crystal; space group; case; functional; remark; result
Fe2K2O5Rb4; Cm, no. 8; iron-site indium (site 1 of 2), 1 out of 4; rev-vdW-DF2+U; -; "net spin magnetisation per cell 5.002 μ_B; maximum atom-resolved spin moment 3.886 μ_B"
chalcopyrite BCuS2; -; boron-site nickel, 1 out of 10; TM; doubtful: it includes the strain energy of another functional's geometry; substitution energy 0.79 eV
NbRu3Si2; P4/mmm, no. 123; -; optB88-vdW; doubtful; density of electronic states g(E) within roughly 0.4 eV on either side of the Fermi level 0.555 states/eV per atom
Ca3Ge4Zn2(010) slab; C2/m, no. 12; d_slab = 4.2 Å; HSE06; -; density of electronic states g(E) within roughly 0.2 eV on either side of the Fermi level 0.279 states/eV per atom